Computed values

ZrO2 in Pca21, +0.5% equibiaxial strain in (010) by r2SCAN => energy relative to the unstrained cell 0.656 meV/atom, mean in-plane stress, positive in tension 1.836 GPa